Calculations on the reaction Al(NH2)3* → Al vacancy + Al(NH2)3(g) at a top Al atom (originally bonded to 5 F) on five-coordinate site of α-AlF₃(01-12) (1.92 nm² cell) with r²SCAN+rVV10 (remark: not checked against measurements; a state may be metastable) yield an energy change on desorption of the etch product of 5.81 eV.